According to PET-MAD-S 1.6 (machine-learned potential), W2MoN3 (P3m1) (-2% biaxial strain in the (0001) plane) has an E_strained − E_unstrained of 5.707 meV/atom and a mean in-plane stress (negative in compression) of -3.756 GPa.

At the PET-OMat-S+D3(BJ) (machine-learned potential) level, SnSSe (P63mc, no. 186) (+1.5% biaxial strain parallel to (0001)) shows an E_strained − E_unstrained of 4.434 meV/atom and a mean in-plane stress (negative in compression) of 1.932 GPa.

According to rigid-ion Morse (force field), GeSi2O6 (C2) (-3% uniaxial strain along [100], other dimensions held) has an E_strained − E_unstrained of 2.614 meV/atom and a σ_uniaxial (tensile > 0) of -2.001 GPa.

At the PBEsol level, Cs2TiCl6 (Fm-3m) (+1.5% shear strain between [110] and [001]) shows an E_strained − E_unstrained of 0.160 meV/atom and a stress in shear of 0.114 GPa.

At the PET-MAD-S 1.6+D3(BJ) (machine-learned potential) level, TiSiO4 (Cmmm, no. 65) (+1.5% biaxial strain parallel to (001)) shows an E_strained − E_unstrained of 5.620 meV/atom and a mean in-plane stress (negative in compression) of 6.434 GPa.

At the PBEsol level, a two-dimensional crystal of Sn2CO2 (+1.5% equibiaxial in-plane strain) shows an E_strained − E_unstrained of 3.328 meV/atom and a mean in-plane stress (σxx + σyy)/2 (negative in compression) of 1.634 N/m.

At the PBE level, InLiTe2 (R3m, no. 160) (-1% biaxial strain parallel to (0001)) (remark: doubtful: it includes the strain energy of another functional's geometry) shows an E_strained − E_unstrained of 4.889 meV/atom.

At the PET-OMat-S (machine-learned potential) level, GaSc2InN4 (I-4m2, no. 119) (sheared by +4.5% between the [100] and [001] axes) shows an E_strained − E_unstrained of 8.954 meV/atom and a stress in shear of 5.991 GPa.

According to MACE-MPA-0 (machine-learned potential), IrRhO4 (Cmmm, no. 65) (-0.8% axial strain in the [001] direction) has an E_strained − E_unstrained of 0.770 meV/atom and a σ_uniaxial (tensile > 0) of -2.785 GPa.

According to MACE-MPA-0 (machine-learned potential), In5GaN6 (Cm) (-1.6% uniaxial strain along [001]) has an E_strained − E_unstrained of 1.686 meV/atom and a σ_uniaxial (tensile > 0) of -2.173 GPa.

At the PBEsol level, trigonal ZrLi2F6 (-1% biaxial strain parallel to (0001)) shows an E_strained − E_unstrained of 0.715 meV/atom and a mean in-plane stress (negative in compression) of -1.036 GPa.

At the PET-OMAD-S (machine-learned potential) level, M'-YTaO4 (P2/c) (-2% uniaxial strain along [001]) shows an E_strained − E_unstrained of 3.523 meV/atom and a σ_uniaxial (tensile > 0) of -4.664 GPa.

At the PBEsol level, a two-dimensional crystal of Ge2SbAlS5 (-0.8% equibiaxial in-plane strain) shows an E_strained − E_unstrained of 1.280 meV/atom and a mean in-plane stress (σxx + σyy)/2 (negative in compression) of -1.681 N/m.

According to LDA, Sn6CuAg5 (P-3m1, no. 164) (-1% biaxial strain parallel to (0001)) (remark: doubtful) has an E_strained − E_unstrained of 2.396 meV/atom.

According to PBEsol, Nb2ZrHf2N5 (Immm, no. 71) (under biaxial strain of +2.25% in the (001) plane, other dimensions fixed) has an E_strained − E_unstrained of 22.88 meV/atom and a mean in-plane stress (negative in compression) of 14.09 GPa.

At the PET-MAD-S 1.6 (machine-learned potential) level, MoWGe2Si2 (Amm2, no. 38) (+0.5% biaxial strain parallel to (001)) shows an E_strained − E_unstrained of 0.917 meV/atom and a mean in-plane stress (negative in compression) of 2.068 GPa.

At the PET-OMat-S (machine-learned potential) level, Sn3Ag12Sb (Pmm2, no. 25) (+0.5% axial strain in the [100] direction) shows an E_strained − E_unstrained of 0.079 meV/atom and a σ_uniaxial (tensile > 0) of 0.250 GPa.

According to SevenNet-0 (machine-learned potential), Ti5S8 (C2/m, no. 12) (under biaxial strain of +2.4% in the (001) plane, other dimensions fixed) has an E_strained − E_unstrained of 8.242 meV/atom and a mean in-plane stress (negative in compression) of 2.824 GPa.

According to PBEsol, CuPt-ordered In2PAs (R3m, no. 160) (+3% biaxial strain parallel to (10-10)) has an E_strained − E_unstrained of 15.87 meV/atom and a mean in-plane stress (negative in compression) of 3.106 GPa.

At the PBEsol+D3 level, AlGaIn2Sb4 (Pmm2, no. 25) (+2% biaxial strain parallel to (001)) shows an E_strained − E_unstrained of 5.086 meV/atom and a mean in-plane stress (negative in compression) of 1.274 GPa.

At the PET-OMat-S (machine-learned potential) level, In4As3Sb (Cm, no. 8) (+1% biaxial strain parallel to (001)) shows an E_strained − E_unstrained of 1.450 meV/atom and a mean in-plane stress (negative in compression) of 0.737 GPa.

According to PBE, otavite (CdCO3) (R-3c) (-0.75% biaxial strain in the (10-10) plane) has an E_strained − E_unstrained of 0.650 meV/atom and a mean in-plane stress (negative in compression) of -0.925 GPa.

According to PBEsol, MoWO6 (P21, no. 4) (-2% biaxial strain parallel to (001)) has an E_strained − E_unstrained of 2.954 meV/atom and a mean in-plane stress (negative in compression) of -2.263 GPa.

At the GFN1-xTB (tight binding) level, Sn2Ge3Si7 (Cm, no. 8) (-1.5% axial strain in the [001] direction) shows an E_strained − E_unstrained of 2.076 meV/atom and a σ_uniaxial (tensile > 0) of -1.926 GPa.